## CuSn2Bi3 (P3m1)
r2SCAN+rVV10 results
net moment: 0.0 μB per atom

## scandium monoboride (R-3m)
r2SCAN results
density: 3.40 g/cm³
energy above competing phases: 11 meV/atom
cohesive energy: 5.78 eV/atom
states at Fermi level: 0.39 per eV per atom

## Al2Ni2ScSi (P6/mmm)
r2SCAN results
energy of formation: -0.7 eV per atom

## PbSn7S8 (R3)
r2SCAN+rVV10 results
density: 5.08 g/cm³
energy above competing phases: 52 meV/atom
cohesive energy: 3.74 eV/atom

## BaSiP2O8 (C2/m)
r2SCAN results
net moment: 0.0 μB per atom

## MoAl2GaTe6 (P1)
r2SCAN+rVV10 results
density: 5.45 g/cm³
energy above competing phases: 38 meV/atom
cohesive energy: 3.55 eV/atom

## GaOs4Mn (P-3m1)
r2SCAN results
density: 17.42 g/cm³
cohesive energy: 6.33 eV/atom
states at Fermi level: 0.90 per eV per atom

## Bi3InBa3 (Cmcm), no spin
r2SCAN results
energy of formation: -1.0 eV per atom

## Bi2LaCs3Se6 (C2/m)
r2SCAN+rVV10 results
net moment: 0.0 μB per atom

## CuCo3TaAs4 (Pm)
r2SCAN+rVV10 results
largest atomic moment: 0.92 μB
magnetisation: 0.00 T
size of the spin polarisation at Fermi level: 0.00 %
lead of parallel spins over the best other order: -13 meV per magnetic atom

## Sb2TeS2 (Pnma)
r2SCAN+rVV10 results
energy of formation: -0.2 eV per atom

## Zn3Te2Se (Cc)
derived from r2SCAN+rVV10 and from the RPA on formation and cohesion (on r2SCAN's orbitals) results
heat of formation per volume by the RPA: 4.23 kJ/cm³

## ZrZn3S5 (P3m1), no spin
r2SCAN+rVV10 results
volume: 20 Å³ per atom

## BiLaSbO6 (P21/c)
r2SCAN+rVV10 results
volume: 14 Å³ per atom

## Cr22CoCd7S40 (C2)
r2SCAN results
density: 4.09 g/cm³
energy above competing phases: 10 meV/atom
cohesive energy: 3.96 eV/atom

## Mn2Mg3N4 (C2/m)
r2SCAN results
energy of formation: -0.8 eV per atom